First-principles data

Li5Cl4Br [I4/mmm] by PBE => atomic volume 18 Å³ per atom
orthorhombic tridymite (SiO2) [C2221], +2% biaxial strain in the (001) plane by BKS (force field) => lowest Γ-point phonon frequency excluding acoustic modes (imaginary reported as negative) 32.59 cm-1
LuAgPF [R3m, no. 160], at 4 GPa by PBE+D3(BJ) => calculated lowest direct band-gap energy E_dir 0.732 eV
TiW₂ [I4/mmm, no. 139] by PBE => density of states within about 0.2 eV of the Fermi energy 0.940 states/eV per atom, mean magnitude of the group velocity on the Fermi surface 4.443 10⁵ m/s
TiVWGe6 [P2] by PBE => density of states within about 0.2 eV of the Fermi energy 0.468 states/eV per atom
PbWS₂Se₂ [Cm, no. 8] by rVV10 (remark: doubtful) => density of states within about 0.2 eV of the Fermi energy 0.271 states/eV per atom
Pb₂HfTiO₆ [P4mm, no. 99] by MACE-MPA-0 (machine-learned potential) => atomic volume 14 Å³ per atom
TiPd2Zn [P4/mmm] by PBE => atomic volume 15 Å³ per atom